crystal, system, theory, remark, result
a-Si3N4 slab terminated by NH2 (4.3 nm⁻²) and NH (4.3 nm⁻²), "reaction N-H* + HfCl4 → N-HfCl3* + HCl at a full inhibitor layer of 1,2-ethanedithiol (bound by ethanedithiol + NH2* → C2H5S2* + NH3; 3.4 per nm²), less one molecule per cell,, 1.16 nm² periodic slab model", r²SCAN+rVV10, an unconfirmed saddle; one patch of a glass that a learned potential made; the reference layer relaxed to a lower form; the slab has a lower form, r‡(Hf–N) for the reacting atoms 2.15 Å; shorter reacting N-H distance at the transition state 1.93 Å; longer active N-H distance in the transition state 4.77 Å; r‡(Hf–Cl) for the reacting atoms 3.88 Å; r‡(H–Cl) for the reacting atoms 1.34 Å
bare W(110), "reaction [C3H8N]* + HfCp(NMe2)3 → NMe2* + [C3H8N]Hf(C5H5)(NMe2)2* (HfCp(NMe2)3 = (cyclopentadienyl)tris(dimethylamido)hafnium) at a full inhibitor layer of trimethylamine (bound by NMe3 → C3H8N* + ½ H2; 3.4 per nm²), less one molecule per cell,, 1.48 nm² cell", r²SCAN+rVV10, -, shorter reacting Hf-N distance at the transition state 2.54 Å; longer active Hf-N distance in the transition state 3.30 Å; r‡(N–W) for the reacting atoms 2.10 Å